Computed values

Bᵢ in diamond (carbon) (zero net charge, N↑ − N↓ = 1) was studied in HSE (remark: from a small supercell, whose images affect the defect strongly), where its minimum boron–carbon separation r_min equals 1.57 angstrom, its radial force constant of the shortest B–C pair equals 17.5 eV/Å², its 2nd shortest B-C interatomic distance around B equals 1.57 angstrom, its B–C stretching force constant for the 2nd nearest C atom equals 18.8 eV/Å², its interatomic distance r(B–C) to the 3rd closest C atom equals 1.57 angstrom and its B–C stretching force constant for the 3rd nearest C atom equals 16.2 eV/Å².
Within GGA-PBEsol, B_Si in 4H-silicon carbide (P6₃mc, no. 186) (polytype 4H, h site of the Si sublattice, defect charge -1) is found to have a d(B–C) for the 4 closest C atoms of 1.76 angstrom and a B–C bond-stretching stiffness for each of the 4 C atoms closest to B of 3.2 eV/Å².